Calculated properties

According to r²SCAN, N-doped Pca2₁ Hf0.5Zr0.5O2 with N substituting on 3.12% of the anion sublattice and compensating O vacancies on 1.56% of O sites (coherently strained (111) film, -2% biaxial, disorder represented by one Hf16Zr16O61N2 quasirandom cell, single ferroelectric domain, 1-axis long, 3-axis parallel to the fluorite-referenced polarization) (remark: not checked against measurements) has a piezoelectric constant d33,f of a clamped film (along its normal) of -2.84 pm/V.

At the r²SCAN level, Hf0.75Zr0.25O2:Ti (Pca2₁, Ti on 3.12% of cation sites) (zero pressure, one Hf23Zr8TiO64 SQS) (remark: not checked against measurements) shows a mean optical permittivity of 4.86.

According to HSE06 on r2SCAN geometries, an O atom (bonded to 3 In and 1 Zn; 2.58 Å from the defect) at an O vacancy (charge +2; the missing O was bonded to 4 In; nearest metals In at 2.1 Å, In at 2.2 Å, In at 2.5 Å, In at 2.6 Å and Zn at 3.4 Å) in a-InGaZnO (In:Ga:Zn = 10:1:1) (remark: such values missed their lab check; a learned potential made the glass; the sign means little, as η is near 1) has a quadrupole coupling C_Q of ¹⁷O of 2.72 MHz.

According to a mean-field microkinetic model on optB88-vdW//rev-vdW-DF2 (worse than guessing on published processes), thermal ALD of Ni2Al3 on Al-terminated Ni2Al3(10-11) from Ni(dmap)2, then AlH(CH3)2 (doses: 10 Pa for 2 s then 100 Pa for 10 s, with 5 s purges, dmap: 1-dimethylamino-2-propoxide) (remark: this model missed its lab check; growth from the precursor alone may be false; the precursor already loosens a ligand as it lands; the model has no sink for the precursor's carbon, so any that stays limits growth; saturation is unsure, as dense layers rebuild the surface; the cycles deposit an excess of the co-reactant's metal, off the film's composition, with solid Al2O3 favoured; the co-reactant alone keeps depositing its own metal; not yet steady) has a net Al growth per cycle (200 °C) of 9500 atoms/nm² and a net Ni growth per cycle (200 °C) of 4.0 atoms/nm².

According to harmonic transition-state theory on r2SCAN+rVV10//rev-vdW-DF2, the reaction Ru(C6H6)(chd)* → Ru(chd)* + C6H6* on Ru(10-11) (chd: 1,3-cyclohexadiene) (remark: the same calculation in rev-vdW-DF2 missed its lab check on barriers; the path may rise further; only an estimate, as no saddle converged; further bonds break past the saddle) has a log10 of the forward rate constant in s⁻¹ (200 °C) of 8.2, a log10 of the forward rate constant in s⁻¹ (300 °C) of 9.0, a log10 of the forward rate constant in s⁻¹ (400 °C) of 9.5 and a log10 of the reaction probability per collision from the gas (300 °C) of 0.0.

At the r2SCAN molecular dynamics level, a recoiling Si atom in SiC (space group P63mc) (4H polytype, on one of the polytype's inequivalent sites, bonded to 4 C, 192-atom cell at 0 K, kicked along [1 -0.61 -0.39 0.7], 33° from pointing at a bonded neighbour, on a line that passes 0.7 Å from the Si atom 3.0 Å ahead) shows a greatest kinetic energy of any other atom (after a recoil of 88.7 eV) of 24.0 eV.

At the optB88-vdW//rev-vdW-DF2 level, SiH3SiH2SiH2 adsorbed on silicon-terminated IrSi(011) (lattice axes b < a < c) with a precoverage of 7.6 Si per nm² (1.57 nm² of surface per periodic cell) (remark: the same calculation in rev-vdW-DF2 missed its lab check on clean surfaces) shows a formation energy (against SiH4(g) and H2(g)) of -0.97 eV.

At the r²SCAN level, a Ga atom (bonded to 4 O; 3.68 Å from the defect) at an O vacancy holding one H (charge -1; as H on metal; the missing O was bonded to 1 In, 1 Ga and 1 Zn; nearest metals Zn at 1.7 Å, Ga at 1.9 Å, In at 2.6 Å, Ga at 3.0 Å and Ga at 3.4 Å) in a-InGaZnO (In:Ga:Zn = 1:2:1) (remark: not checked against measurements; a learned potential made the glass; it may ionize in a larger cell; metals trap two of the electrons, and in HSE06 such forms are almost never as stable as charge +1; without the cell's charged background, about 0.2 eV higher per unit of positive charge; with the core hole its sign may differ) shows an initial-state Ga 1s binding-energy shift (relative to its element's mean in the defect-free film) of -0.38 eV and an initial-state Ga 1s binding-energy shift (relative to the same atom without the defect) of -0.23 eV.

According to LDA on rescaled PBEsol geometries, Ni(223) (space group Fm-3m, No. 225) (stepped surface with (111) terraces, unreconstructed) (remark: not checked against measurements) has a surface energy of 2.76 J/m2. In the lab, Ni (Fm-3m) shows a mean surface energy of 2.28 J/m² (crystal-vapor).

At the r²SCAN level, an O atom (bonded to 1 In and 2 Ga; 3.57 Å from the defect) at interstitial H (charge -1; as H on metal; nearest metals Ga at 1.7 Å, In at 1.9 Å, Ga at 3.0 Å, Ga at 3.3 Å and In at 3.3 Å) in amorphous oxide of In and Ga in the atomic ratio 1:2 (remark: such values missed their lab check; a learned potential made the glass; usually not the lowest form at this charge) shows a quadrupole coupling C_Q of ¹⁷O of 4.99 MHz and a field-gradient asymmetry η of 0.40.

At the r2SCAN + T-matrix and Boltzmann transport level, a substitutional gold impurity at the gallium site in zinc-blende GaAs (charge q = 0, 2S = 2, n_def = 1×10²⁰ cm⁻³) (remark: this method missed its lab check; leaves out scattering by the defect's spin or reorientation; rough, as its electronic state depends on the k-points; sensitive to a small gap between the defect's levels) shows a lattice thermal conductivity at 300 K (with only the defect's mass change) of 25.7 W/(m K) and a lattice thermal conductivity at 300 K (with only the defect's force-constant change) of 19.3 W/(m K).

According to RPBE//r2SCAN+rVV10, the ligand transfer F* + HCOOH → HCOO* + HF, which hands HCOO to a top Zr atom (originally bonded to 6 F) on ZrF4(-111) in the β phase (simulation cell with a 1.80 nm² cross-section parallel to the surface) (remark: r2SCAN+rVV10 missed its lab check on barriers; the barrier may be largely the molecule's release from another site; the product has a lower form; the saddle may be that of another motion) has an overall barrier (largest rise from any state to a later one, desorption included) of 1.10 eV.

According to r²SCAN, an O atom (bonded to 2 Ga and 1 Zn; 2.79 Å from the defect) at interstitial H (charge +1; as a hydroxyl; nearest metals Ga at 2.3 Å, Zn at 2.4 Å, Ga at 2.5 Å, Ga at 2.5 Å and Zn at 2.6 Å) in amorphous oxide of Ga and Zn in the atomic ratio 2:1 (remark: not checked against measurements; a learned potential made the glass; without the cell's charged background, about 0.2 eV higher per unit of positive charge; with the core hole its sign may differ) has an initial-state O 1s binding-energy shift (relative to its element's mean in the defect-free film) of 0.02 eV and an initial-state O 1s binding-energy shift (relative to the same atom without the defect) of 0.23 eV.

At the ωB97X-D3(BJ) level, an intermediate of the gas-phase oxidative addition Rh(EtCp) + H2S → RhH(EtCp)(SH) (triplet PES, product bonds already made and reactant bonds still in place) shows a S-H distance (bond that the reaction breaks) of 1.44 Å, a S-H Mayer bond order (bond that the reaction breaks) of 0.74, a Rh-S distance (bond that the reaction forms) of 2.38 Å, a Rh-S Mayer bond order (bond that the reaction forms) of 0.60, a Rh-H distance (bond that the reaction forms) of 1.85 Å and a Rh-H Mayer bond order (bond that the reaction forms) of 0.24.

At the r²SCAN level, Mg substituting for Co at the coincidence interface of Si-terminated CoSi2(111) with Ru(0001) (most stable site, one solute atom per 0.86 nm², matched at 7:13 surface cells, rotated by 5.2°, Ru strained by 2% and 2%) (remark: an idealized interface, with no sites tried inside the Ru) shows a shortest Mg-Ru distance from the solute of 2.70 Å, a shortest Mg-Si distance from the solute of 2.72 Å, a Bader charge of the Mg solute of 1.58 e and a Voronoi volume of the Mg solute of 16.5 Å³.

At the PBEsol ΔSCF on r2SCAN geometries level, Mg on B's site next to a vacancy of N in h-BN (space group P63/mmc) (at the measured lattice, charge 0, atom: B with 2 N at 1.42 to 1.46 Å, 1.4 Å from the defect) (remark: such values missed their lab check, which had only other elements) shows a core-level B 1s binding-energy shift (relative to the perfect crystal) of 0.06 eV.